Relaxed structures from a DFT study of these cases:
- the Al-Al pair (Al on Si's site) in NiSi (Pnma); MnP type structure, 96-site supercell
- Al on Si's site in NiSi (Pnma); MnP type structure, 96-site supercell

They can include metastable forms, forms that only their symmetry keeps from distorting, and reference structures, such as a clean host or a free molecule. Many lattices were held, and may come from another functional. Learned potentials proposed many of the starting structures, and made any amorphous part.

A supercell with Al in place of Si and Al in place of Si (2 Al, 48 Ni and 46 Si atoms), relaxed in r2SCAN:
96
Lattice="0 0 -11.1399 0 -10.0301 -5.5699 -10.2255 0 -5.5699" pbc="T T T"
Ni -10.188 -9.202 -21.219
Si -9.316 -9.199 -19.024
Si -9.32 -5.849 -19.03
Ni -7.723 -7.517 -18.433
Ni -5.153 -7.528 -17.751
Si -6.774 -9.183 -17.165
Si -6.757 -5.851 -17.176
Si -8.595 -4.187 -16.263
Si -8.586 -7.52 -16.236
Si -3.468 -7.523 -16.243
Si -8.563 -0.841 -16.209
Ni -10.184 -9.198 -15.656
Ni -10.179 -5.851 -15.652
Ni -5.073 -5.845 -15.668
Ni -10.205 -2.504 -15.666
Ni -5.078 -9.169 -15.633
Ni -7.631 -9.195 -14.97
Ni -2.517 -9.191 -14.967
Ni -2.503 -5.856 -14.987
Ni -7.63 -5.838 -14.977
Ni -7.653 -2.563 -14.984
Al -6.021 -0.827 -14.479
Si -6.032 -7.504 -14.383
Si -0.905 -7.525 -14.389
Si -6.024 -4.179 -14.367
Si -9.314 -9.202 -13.457
Si -9.311 -5.85 -13.458
Si -4.185 -5.838 -13.486
Si -9.315 -2.504 -13.465
Si -4.204 -9.181 -13.447
Al -4.205 -2.517 -13.37
Ni -7.718 -7.533 -12.876
Ni -2.587 -7.52 -12.877
Ni -7.72 -4.181 -12.864
Ni -2.563 -4.228 -12.867
Ni -7.745 -0.829 -12.852
Ni -2.572 -0.78 -12.865
Ni -5.147 -7.481 -12.205
Ni -0.039 -7.527 -12.188
Ni -0.038 -4.171 -12.201
Ni -5.195 -4.296 -12.149
Ni -5.179 -0.732 -12.138
Si -6.705 -2.492 -11.656
Si -6.744 -9.18 -11.585
Si -1.646 -9.203 -11.602
Si -6.792 -5.877 -11.585
Si -1.622 -5.859 -11.595
Si -1.662 -2.502 -11.641
Si -8.603 -7.514 -10.685
Si -3.434 -7.497 -10.695
Si -8.58 -4.17 -10.678
Si -3.481 -4.193 -10.695
Si -8.584 -0.84 -10.674
Si -3.477 -0.824 -10.686
Ni -5.03 -9.077 -10.131
Ni -5.078 -5.892 -10.074
Ni -10.186 -5.846 -10.091
Ni -10.174 -2.504 -10.089
Ni -5.07 -2.51 -10.098
Ni -2.505 -9.192 -9.416
Ni -7.663 -9.145 -9.413
Ni -7.638 -5.853 -9.402
Ni -2.507 -5.841 -9.404
Ni -7.617 -2.507 -9.417
Ni -2.529 -2.513 -9.422
Si -6.041 -7.535 -8.794
Si -0.915 -7.523 -8.821
Si -6.021 -4.193 -8.833
Si -0.912 -4.172 -8.822
Si -6.025 -0.833 -8.821
Si -0.933 -0.843 -8.819
Si -4.201 -9.194 -7.912
Si -4.194 -5.869 -7.896
Si -9.293 -2.501 -7.891
Si -4.201 -2.51 -7.889
Ni -2.595 -7.535 -7.303
Ni -7.708 -4.182 -7.313
Ni -2.594 -4.179 -7.31
Ni -7.697 -0.831 -7.287
Ni -2.609 -0.837 -7.293
Ni -0.046 -7.523 -6.627
Ni -5.148 -4.204 -6.647
Ni -0.042 -4.176 -6.624
Ni -5.156 -0.834 -6.612
Ni -0.052 -0.839 -6.621
Si -1.63 -9.187 -6.016
Si -1.64 -5.853 -6.044
Si -6.749 -2.52 -6.024
Si -1.642 -2.503 -6.035
Si -3.451 -4.191 -5.115
Si -3.521 -0.852 -5.054
Ni -5.046 -2.612 -4.571
Ni -2.481 -2.514 -3.858
Si -0.909 -4.174 -3.255
Si -0.91 -0.839 -3.245
Ni -0.02 -0.84 -1.044

A supercell with Al in place of Si and Al in place of Si (2 Al, 48 Ni and 46 Si atoms), relaxed in r2SCAN:
96
Lattice="0 0 -11.1399 0 -10.0301 -5.5699 -10.2255 0 -5.5699" pbc="T T T"
Ni -10.172 -9.2 -21.213
Si -9.309 -9.2 -19.027
Si -9.305 -5.865 -19.047
Ni -7.716 -7.517 -18.443
Ni -5.16 -7.528 -17.762
Si -6.783 -9.17 -17.156
Si -6.759 -5.85 -17.177
Si -3.473 -7.531 -16.254
Si -8.585 -7.519 -16.238
Si -8.575 -4.171 -16.244
Si -8.575 -0.844 -16.244
Ni -10.185 -9.199 -15.664
Ni -5.078 -5.862 -15.673
Ni -5.075 -9.185 -15.643
Ni -10.172 -5.845 -15.643
Ni -10.163 -2.508 -15.648
Ni -7.628 -9.2 -14.977
Ni -2.514 -9.183 -14.963
Ni -2.516 -5.868 -15.002
Ni -7.626 -5.841 -14.975
Ni -7.615 -2.508 -14.975
Si -6.038 -7.524 -14.388
Si -0.906 -7.521 -14.39
Si -6.015 -4.18 -14.379
Si -6.015 -0.835 -14.379
Si -9.305 -9.18 -13.477
Si -4.195 -9.184 -13.455
Si -4.225 -5.875 -13.499
Si -9.309 -5.846 -13.457
Si -9.305 -2.508 -13.462
Al -4.172 -2.508 -13.336
Ni -7.716 -7.528 -12.873
Ni -2.591 -7.498 -12.874
Ni -2.608 -4.343 -12.899
Ni -7.715 -4.184 -12.869
Ni -7.715 -0.831 -12.869
Ni -2.608 -0.672 -12.899
Ni -5.16 -7.517 -12.192
Ni -0.035 -7.526 -12.191
Ni -5.197 -4.292 -12.162
Ni -0.003 -4.236 -12.197
Ni -5.197 -0.723 -12.162
Al -1.656 -2.508 -11.737
Si -6.759 -9.195 -11.607
Si -1.646 -9.188 -11.611
Si -6.783 -5.875 -11.586
Si -1.62 -5.863 -11.569
Si -6.72 -2.508 -11.631
Si -8.585 -7.526 -10.668
Si -3.473 -7.514 -10.684
Si -8.586 -4.168 -10.677
Si -3.468 -4.196 -10.704
Si -8.586 -0.847 -10.677
Si -3.468 -0.819 -10.704
Ni -5.078 -9.183 -10.103
Ni -5.075 -5.861 -10.073
Ni -10.185 -5.846 -10.094
Ni -10.183 -2.508 -10.07
Ni -5.063 -2.508 -10.108
Ni -7.626 -9.204 -9.405
Ni -2.516 -9.177 -9.432
Ni -2.514 -5.862 -9.393
Ni -7.628 -5.845 -9.407
Ni -7.636 -2.508 -9.406
Ni -2.536 -2.508 -9.411
Si -6.038 -7.521 -8.818
Si -0.906 -7.524 -8.82
Si -6.022 -4.173 -8.826
Si -0.932 -4.159 -8.837
Si -0.932 -0.856 -8.837
Si -6.022 -0.842 -8.826
Si -4.225 -9.17 -7.929
Si -4.195 -5.861 -7.885
Si -9.32 -2.508 -7.852
Si -4.197 -2.508 -7.892
Ni -2.591 -7.547 -7.304
Ni -7.7 -4.18 -7.305
Ni -2.598 -4.178 -7.296
Ni -7.7 -0.835 -7.305
Ni -2.598 -0.837 -7.296
Ni -0.035 -7.519 -6.621
Ni -5.149 -4.184 -6.626
Ni -0.044 -4.177 -6.625
Ni -5.149 -0.831 -6.626
Ni -0.044 -0.838 -6.625
Si -1.62 -9.182 -5.999
Si -1.646 -5.858 -6.042
Si -6.744 -2.508 -6.04
Si -1.638 -2.508 -6.027
Si -3.481 -4.166 -5.083
Si -3.481 -0.849 -5.083
Ni -5.08 -2.508 -4.523
Ni -2.483 -2.508 -3.836
Si -0.919 -4.186 -3.23
Si -0.919 -0.829 -3.23
Ni -0.003 -0.779 -1.057

A supercell with Al in place of Si and Al in place of Si (2 Al, 48 Ni and 46 Si atoms), relaxed in r2SCAN:
96
Lattice="0 0 -11.1399 0 -10.0301 -5.5699 -10.2255 0 -5.5699" pbc="T T T"
Ni -10.178 -9.195 -21.212
Si -9.311 -9.194 -19.019
Si -9.31 -5.843 -19.038
Ni -7.712 -7.516 -18.447
Ni -5.154 -7.539 -17.759
Si -6.788 -9.176 -17.151
Si -6.749 -5.846 -17.183
Si -8.557 -7.492 -16.257
Si -3.464 -7.528 -16.243
Si -8.586 -4.172 -16.245
Si -8.583 -0.843 -16.241
Ni -10.145 -9.091 -15.693
Ni -10.18 -5.863 -15.654
Ni -5.074 -5.87 -15.668
Ni -10.203 -2.508 -15.664
Ni -5.077 -9.175 -15.638
Ni -7.63 -9.191 -14.971
Ni -2.511 -9.194 -14.969
Ni -7.619 -5.832 -14.979
Ni -2.515 -5.844 -14.986
Ni -7.626 -2.511 -14.975
Si -6.038 -7.518 -14.381
Si -0.91 -7.513 -14.392
Si -6.009 -4.184 -14.384
Si -6.029 -0.83 -14.381
Si -9.329 -9.189 -13.466
Si -4.195 -9.191 -13.452
Si -9.3 -5.855 -13.469
Si -4.195 -5.85 -13.477
Si -9.314 -2.51 -13.462
Al -4.202 -2.503 -13.364
Ni -7.719 -7.542 -12.871
Ni -2.594 -7.522 -12.877
Ni -7.708 -4.182 -12.878
Ni -2.571 -4.235 -12.86
Ni -7.722 -0.832 -12.862
Ni -2.598 -0.764 -12.846
Ni -5.158 -7.51 -12.196
Ni -0.034 -7.506 -12.205
Ni -5.194 -4.282 -12.157
Ni -0.034 -4.19 -12.185
Ni -5.2 -0.731 -12.154
Si -1.651 -2.49 -11.665
Si -6.752 -9.201 -11.604
Si -1.636 -9.187 -11.585
Si -6.781 -5.881 -11.592
Si -1.635 -5.867 -11.588
Si -6.723 -2.503 -11.632
Si -8.589 -7.528 -10.666
Si -3.478 -7.506 -10.691
Si -8.551 -4.198 -10.699
Si -3.477 -4.187 -10.695
Si -3.481 -0.822 -10.689
Si -8.615 -0.84 -10.648
Ni -5.079 -9.184 -10.095
Ni -5.078 -5.868 -10.074
Ni -10.184 -5.834 -10.091
Ni -10.138 -2.612 -10.126
Ni -5.067 -2.505 -10.102
Ni -7.63 -9.202 -9.403
Ni -2.542 -9.139 -9.419
Ni -7.626 -5.858 -9.403
Ni -2.519 -5.851 -9.403
Ni -7.616 -2.511 -9.418
Ni -2.524 -2.507 -9.428
Si -6.028 -7.53 -8.811
Si -0.918 -7.524 -8.803
Si -6.027 -4.179 -8.83
Si -0.917 -4.183 -8.827
Si -6.025 -0.834 -8.818
Si -0.921 -0.842 -8.816
Si -4.202 -9.198 -7.906
Si -4.203 -5.86 -7.888
Si -9.309 -2.513 -7.899
Si -4.191 -2.502 -7.894
Ni -2.598 -7.529 -7.294
Ni -7.708 -4.171 -7.307
Ni -2.601 -4.179 -7.311
Ni -7.712 -0.832 -7.305
Ni -2.589 -0.836 -7.282
Ni -0.038 -7.504 -6.612
Ni -5.16 -4.178 -6.637
Ni -0.036 -4.199 -6.642
Ni -5.135 -0.835 -6.616
Ni -0.046 -0.839 -6.608
Si -1.612 -9.189 -6.028
Si -1.648 -5.846 -6.037
Si -6.755 -2.5 -6.038
Si -1.632 -2.521 -6.021
Si -3.5 -4.184 -5.112
Si -3.462 -0.854 -5.045
Ni -5.089 -2.506 -4.529
Ni -2.515 -2.579 -3.864
Al -0.91 -0.841 -3.345
Si -0.911 -4.175 -3.234
Ni -0.024 -0.837 -1.04

A supercell with Al in place of Si and Al in place of Si (2 Al, 48 Ni and 46 Si atoms), relaxed in r2SCAN:
96
Lattice="0 0 -11.1399 0 -10.0301 -5.5699 -10.2255 0 -5.5699" pbc="T T T"
Ni -10.172 -9.193 -21.219
Si -9.311 -9.199 -19.031
Si -9.316 -5.841 -19.022
Ni -7.719 -7.51 -18.442
Ni -5.158 -7.547 -17.768
Si -6.8 -9.167 -17.155
Si -6.752 -5.85 -17.174
Si -3.471 -7.53 -16.261
Si -8.583 -0.844 -16.254
Si -8.581 -7.514 -16.235
Si -8.585 -4.169 -16.245
Ni -10.187 -9.19 -15.662
Ni -5.075 -5.867 -15.664
Ni -10.196 -2.512 -15.667
Ni -5.112 -9.118 -15.637
Ni -10.171 -5.854 -15.648
Ni -7.643 -9.197 -14.971
Ni -2.512 -5.867 -14.982
Ni -7.629 -5.833 -14.974
Ni -7.623 -2.505 -14.98
Ni -2.472 -9.089 -14.932
Si -6.05 -7.501 -14.362
Si -0.881 -7.499 -14.368
Si -6.014 -4.18 -14.38
Si -6.02 -0.829 -14.381
Si -9.32 -9.202 -13.46
Si -4.194 -9.173 -13.476
Si -4.2 -5.852 -13.475
Si -9.314 -2.503 -13.472
Si -9.305 -5.854 -13.45
Al -4.188 -2.489 -13.337
Ni -7.725 -7.535 -12.863
Ni -2.588 -7.499 -12.855
Ni -2.567 -4.253 -12.876
Ni -7.716 -4.182 -12.872
Ni -7.73 -0.83 -12.874
Ni -2.544 -0.775 -12.88
Ni -5.154 -7.51 -12.183
Ni -0.033 -7.526 -12.183
Ni -5.201 -4.285 -12.161
Ni -0.035 -4.164 -12.194
Ni -5.233 -0.716 -12.171
Si -6.746 -9.2 -11.607
Si -1.645 -9.196 -11.614
Si -6.787 -5.877 -11.583
Si -1.62 -5.859 -11.578
Si -6.725 -2.502 -11.641
Si -1.673 -2.514 -11.638
Si -8.588 -7.53 -10.664
Si -3.462 -7.511 -10.671
Si -8.573 -4.173 -10.679
Si -3.484 -4.19 -10.713
Si -8.593 -0.841 -10.68
Al -3.473 -0.82 -10.604
Ni -5.068 -9.183 -10.095
Ni -5.08 -5.873 -10.071
Ni -10.176 -5.841 -10.087
Ni -5.096 -2.564 -10.101
Ni -10.175 -2.511 -10.095
Ni -7.626 -9.208 -9.409
Ni -2.51 -9.194 -9.421
Ni -7.636 -5.851 -9.398
Ni -2.516 -5.832 -9.398
Ni -2.487 -2.615 -9.392
Ni -7.626 -2.506 -9.419
Si -6.005 -0.834 -8.867
Si -0.954 -0.842 -8.853
Si -6.035 -7.534 -8.812
Si -0.915 -7.519 -8.819
Si -6.036 -4.195 -8.811
Si -0.891 -4.196 -8.8
Si -4.176 -9.214 -7.893
Si -4.207 -5.86 -7.884
Si -9.298 -2.501 -7.894
Si -4.19 -2.52 -7.917
Ni -2.593 -7.51 -7.31
Ni -7.712 -4.179 -7.3
Ni -2.596 -4.199 -7.285
Ni -7.692 -0.833 -7.317
Ni -2.604 -0.837 -7.319
Ni -0.039 -7.528 -6.618
Ni -5.152 -4.179 -6.622
Ni -0.036 -4.175 -6.618
Ni -5.142 -0.835 -6.648
Ni -0.05 -0.838 -6.634
Si -1.633 -9.172 -6.011
Si -1.635 -5.853 -6.025
Si -6.748 -2.502 -6.041
Si -1.643 -2.509 -6.042
Si -3.481 -4.174 -5.083
Si -3.485 -0.851 -5.095
Ni -5.082 -2.507 -4.526
Ni -2.488 -2.508 -3.858
Si -0.913 -4.177 -3.255
Si -0.906 -0.839 -3.261
Ni -0.034 -0.839 -1.056
